transition-state theory on HSE06-D3(BJ)//r2SCAN+rVV10 gives the reaction SiH3CH3(g) → SiH2CH3* + H* (dissociative adsorption) at two neighbouring rebonded atoms at a step's foot (bare Si and bare Si) on otherwise H-terminated Si(001)-(2×1) with rebonded SB steps (4.73 nm² cell) (remark: r2SCAN+rVV10 missed its lab check on barriers; the saddle may be that of another motion) a log10 of the rate coefficient in s⁻¹ for crossing the barrier out of the adsorbed state at 800 °C of 11.7 and a log10 of the rate coefficient in s⁻¹ for crossing the barrier out of the adsorbed state at 1000 °C of 11.8.